crystal; symmetry; functional; Seebeck coefficient at 600 K and a hole concentration of 10²¹ cm⁻³ with a scattering rate proportional to the density of states [μV/K]
Cd4ZnS5; R3m, rhombohedral; Boltzmann transport with scattering in proportion to the density of states (r²SCAN's bands fitted to HSE06's, with spin-orbit coupling); 71